DFT results

Formula & Space group & Functional & Result \\
\hline
BaCr$_2$SnO$_6$ & P4/mmm & PET-OMat-S (machine-learned potential) & lowest optical phonon at the zone centre (negative if imaginary) -157.1 cm⁻¹ \\
Ga2PAs & Ima2 & DFT (LDA) & density 4.909 g/cm³; mean distance to the nearest neighbour 2.360 Å; lattice constant a 7.772 Å; lattice constant b 7.773 Å; lattice constant c 10.99 Å \\